Simulation summary

At the optPBE-vdW level, Cr substituting for Ge (site 2 of 2) in Ge3N4 [P31c] (1 in 12) shows a total spin moment per cell of 2 μB and a max. atomic spin moment ms of 1.752 μB. At the OFR2 level, Hf substituting for W in scheelite-type BaWO4 [I41/a] (1 in 8) shows a total spin moment per cell of 2.002 μB and a max. atomic spin moment ms of 0.362 μB. According to DFT (PBEsol), N substituting for O (next to 1 Zr) in SrLa2ZrO6 [R3] (16.7% N) has a total spin moment per cell of 1 μB and a max. atomic spin moment ms of 0.645 μB. At the PBEsol+SOC level, the neutral Ge vacancy in AgRhGeS₄ [Imma] (28-atom cell) (remark: doubtful: the moment doesn't fit the electron count, so bands are partly filled on this k-mesh) shows a total spin moment per cell of 1.026 μB, a max. atomic spin moment ms of 0.180 μB and a largest orbital moment magnitude on any atom of 0.005 μB. According to optPBE-vdW, a neutral Mg vacancy in MgAu2O4 [C2/c] (28-atom cell) has a total spin moment per cell of 1.98 μB and a max. atomic spin moment ms of 0.292 μB. At the DFT (PBEsol) level, Ag at the Ca position (site 3 of 3) in CaGeO₃ wollastonite [P1̄] (1 in 6) shows a total spin moment per cell of 1 μB and a max. atomic spin moment ms of 0.439 μB. At the r²SCAN+rVV10 level, Ge substituting for N (site 1 of 2) in Zn3N2 [Ia-3] (1 in 16) shows a total spin moment per cell of 1.074 μB and a max. atomic spin moment ms of 0.256 μB. At the r²SCAN+rVV10 level, Se at the Ga position (3-fold site) in FeGa₃ [P4₂/mnm] (1 in 24) (remark: doubtful) shows a total spin moment per cell of 1 μB and a max. atomic spin moment ms of 0.675 μB. At the DFT-LDA level, a neutral As-on-Al antisite defect (site 2 of 2) in GaAl₂BAs₄ [R3m] (32-atom cell) shows a total spin moment per cell of 0.000 μB and a max. atomic spin moment ms of 0.000 μB. According to DFT (PBEsol), the neutral O vacancy in KMnCO₃F [P6̄c2] (42-atom cell) (remark: not the ground state) has a total spin moment per cell of 30 μB and a max. atomic spin moment ms of 4.248 μB. According to HSE06 hybrid DFT, O at the P position (site 2 of 2) in Al₂NP [P3m1] (1 in 8) (remark: doubtful) has a total spin moment per cell of 0.000 μB and a max. atomic spin moment ms of 0.000 μB. At the WC level, O substituting for F (next to 1 Co and 2 Mg) in MgCoF4 [Cmmm] (under +1% of biaxial strain in the (001) plane ({001} on the underlying tetragonal axes), 6.25% O) shows a total spin moment per cell of 13 μB and a max. atomic spin moment ms of 2.844 μB.